tetragonal WCu (P4/nmm)
functional: PET-OMAD-S (machine-learned potential)
formation energy: 0.3 eV per atom

B1 calcium monotelluride, +2% biaxial strain parallel to (001), zero out-of-plane strain
functional: HSE06@PBE
calculated smallest direct gap: 3.570 eV